Computed values

Formula  Space group  Case  Theory  Ideal shear strength (ISS) [GPa]  γ at τ_max [%]
Sr₄Sb₆O₁₉  I23, No. 197  plane: (1 1 0), along: 1 -1 1  r2SCAN+rVV10  12.3  25